[MACE-MPA-0 (machine-learned potential)] trigonal BaGd2O3 (barium gadolinium oxide) in P-3m1 (remark: not the ground state): volume = 17 Å³/atom
[PBEsol+SOC] cubic intermetallic LaYInZn in F-43m: volume = 26 Å³/atom